r2SCAN's bands fitted to HSE06's (with spin-orbit coupling) gives MoPo2 (space group P63/mmc) (temperature: 600, bands: hse06, carriers: electrons, doping: 19) an energy gap Eg of the band structure used, at the HSE06+SOC level of 0.83 eV. r2SCAN's bands fitted to HSE06's (with spin-orbit coupling) gives SrCuScTe3 (space group Cmcm) (temperature: 600, bands: hse06, carriers: electrons, doping: 19) an energy gap Eg of the band structure used, at the HSE06+SOC level of 0.65 eV. r2SCAN's bands fitted to HSE06's (with spin-orbit coupling) gives marcasite RuP2 an energy gap Eg of the band structure used, at the HSE06+SOC level of 1.05 eV. r2SCAN's bands fitted to HSE06's (with spin-orbit coupling) predicts that ordered CdTe0.8S0.2 (space group R3m) has an energy gap Eg of the band structure used, at the HSE06+SOC level of 0.84 eV. r2SCAN's bands fitted to HSE06's (with spin-orbit coupling) predicts that YCuTe2 (space group P3m1) (temperature: 900, bands: hse06, carriers: holes, doping: 19) has an energy gap Eg of the band structure used, at the HSE06+SOC level of 1.02 eV. r2SCAN's bands fitted to HSE06's (with spin-orbit coupling) gives ZnNiO3 (space group R-3) (temperature: 600, bands: hse06, carriers: electrons, doping: 21) an energy gap Eg of the band structure used, at the HSE06+SOC level of 2.58 eV. r2SCAN's bands fitted to HSE06's (with spin-orbit coupling) predicts that Zn2Te3O8 (space group C2/c) (temperature: 900, bands: hse06, carriers: electrons, doping: 19) has an energy gap Eg of the band structure used, at the HSE06+SOC level of 4.71 eV. r2SCAN's bands fitted to HSE06's (with spin-orbit coupling) gives Zr7I6Br8 (space group R3) (temperature: 900, bands: hse06, carriers: holes, doping: 19) an energy gap Eg of the band structure used, at the HSE06+SOC level of 1.00 eV.